When the reaction OH* + BuSH → SBu* + H2O (BuSH = butanethiol) on methyl-terminated amorphous SiO$_2$ with residual OH (2.8 Si-CH$_3$ and 1.4 OH per nm²), a model of SiOCH (1.45 nm² periodic slab, gas held at 10 Pa) is calculated with transition-state theory on optB88-vdW//r²SCAN+rVV10 (remark: r2SCAN+rVV10 missed its lab check on sticking probabilities; one patch of a glass that a learned potential made; the slab may have a lower form; with estimated vibrations), the k$_B$ T² d ln k/dT for the reaction from the adsorbed state at 250 °C is 1.73 eV, the lg(k/s⁻¹) for the reaction starting from the adsorbed state, 250 °C is -5.2, the log10(k_−1/s⁻¹) for the reverse step at 250 °C is 3.8 and the log10 of the reaction probability per surface collision at 250 °C is -13.9. We ran transition-state theory on rev-vdW-DF2//r²SCAN+rVV10 on the reaction Ru(tmm)(CO)3 → C7H5O3Ru* + H* (by C-H scission; Ru(tmm)(CO)3 = tricarbonyl(trimethylenemethane)ruthenium) at a full inhibitor layer of methanethiol (bound by MeSH → CH3S* + ½ H2; 6.3 per nm²), less one molecule per cell, on clean (0001) facet of Ru (1.57 nm² periodic slab, gas held at 10 Pa) (remark: not checked against measurements; an unconfirmed saddle; the inhibitors move aside, over an unknown barrier; with estimated vibrations) and found that its k$_B$ T² d ln k/dT for the reaction from the adsorbed state at 250 °C is 0.72 eV, its lg(k/s⁻¹) for the reaction starting from the adsorbed state, 250 °C is 5.5 and its log10 of the reaction probability per surface collision at 250 °C is -8.5.